Simulation summary

Q: What does GGA-PBEsol give for a (110) slab of RuNb2Te4 (film thickness ~11 Å, plane indexed on the ordered lattice, S replacing the outermost Te atoms)?
A: The mean density of states in a window of roughly ±0.2 eV centred on E_F is 0.627 states/eV per atom.

Q: What does GGA-PBEsol give for the CoIr(10-11) surface in R-3m, rhombohedral (film thickness 9.1 Å) (remark: doubtful: this method may have relaxed the cell to another structure than the given one)?
A: The mean density of states in a window of roughly ±0.2 eV centred on E_F is 1.290 states/eV per atom, the spin polarisation of the electronic states near the Fermi level is -22.71 % and the maximum site-projected spin moment is 1.725 μ_B.